DFT results

UMoB4 (No. 55) / DFT-r2SCAN / mean Bader charge (U): 1.63 e / mean Bader charge (Mo): 0.72 e / mean Bader charge (B): -0.59 e